Simulation summary

At the optB86b-vdW level, FeB-type hafnium monosilicide(001) in Pnma (film thickness 10.4 Å) shows a WF of 4.21 eV.
At the optPBE-vdW level, tetragonal MgSc₃Ru₂(110) in P4/mmm (film thickness 6.8 Å) shows a WF of 4.03 eV.
At the r2SCAN+SOC level, tetragonal Cu₃In(100) in I4/mmm (film thickness 9.5 Å) shows a WF of 4.39 eV.
According to PBEsol, the (010) surface of Sc2Pt4AlSi in Amm2 (3.5 Å film) has a WF of 3.66 eV.
According to vdW-DF-cx, hexagonal SrTiSn₃(112̄0) in P6₃/mmc (film thickness 10.4 Å) has a WF of 3.89 eV.
At the r²SCAN level, triclinic Ta₁₀Nb₃(010) in P1̄ (film thickness 5.4 Å) shows a WF of 3.83 eV.
According to r²SCAN, monoclinic La₂AgF₈(010) in C2/m (film thickness 11.3 Å) has a WF of 6.28 eV.
At the HSE06 level, tetragonal Ru₂CoCuAl₂(110) in P4/mmm (film thickness 8.2 Å) shows a WF of 4.68 eV.
According to HSE06+D3(BJ), an ultrathin sheet of monoclinic Ta₂CrS₆ in C2/m (layer count 1) has a WF of 5.27 eV.
At the PBEsol level, a (100) slab of Cu₅Zn₂Al (~7 Å thick ({110} of the parent tetragonal lattice), outermost Al replaced by In) shows a WF of 4.48 eV.
According to PBEsol, orthorhombic InAlBP₃(010) in Imm2 (film thickness 5.5 Å) (remark: doubtful) has a WF of 4.95 eV.
According to r²SCAN, tetragonal Zr₂ZnIn(100) in I4/mmm (film thickness 10.8 Å) has a WF of 3.89 eV.
According to PBEsol, the (100) surface of Ca6ZnGa in I4/mmm (5.2 Å film) has a WF of 2.96 eV.
According to PBEsol, a (110) slab of GaSnBi (approx. thickness 12 Å, In instead of the outermost Ga) has a WF of 3.97 eV.
At the r2SCAN+SOC level, the (101) surface of Y3PdCu2 in P4/mmm (9.8 Å film) shows a WF of 3.46 eV.
According to r²SCAN, an ultrathin sheet of Nb₃WTe₈ has a WF of 5.21 eV.